Computed values

PbZn5Te6 (space group P3m1) | r2SCAN | heat of formation: -0.5 eV atom⁻¹
NbWMoS6 (space group #156), under uniaxial strain of +3% in the [11-20] direction | GFN1-xTB (tight binding) (remark: doubtful: it relaxed to a cell whose proportions differ from the given one's by over 8%) | mean atomic volume: 17 Å^3/atom
AgAuSnO2 (space group C2/c) | HSE06 | mean atomic volume: 17 Å^3/atom
KCoAu3C6N6 (space group #149) | PBEsol (remark: doubtful: the run may have ended in a false, metastable or unconverged electronic or spin state) | net spin moment: 0.1 μB/atom
Sc4As3N (space group #221) | PET-OMat-S (machine-learned potential) | longitudinal sound velocity vl (polycrystalline): 6.013 km s⁻¹ | isotropic aggregate VS: 3.564 km s⁻¹ | elastic Debye temperature θD: 443.4 K
B2 MnPd (space group #221), (001)-plane biaxial strain: +2.4%, cell clamped out of plane | PBEsol (remark: not the ground state; doubtful) | strain-induced change in total energy: 12.79 meV/atom
TiIrGa (space group #194) | rSCAN | theoretical band gap: 0.0 eV
PuGa (space group #65) | LDA | electronic DOS in a window of about ±0.4 eV centered on the Fermi energy: 2.000 states/eV per atom | electron spin polarization in an energy window around EF: 59.71 % | highest spin magnetic moment among all atomic sites: 4.553 μ_B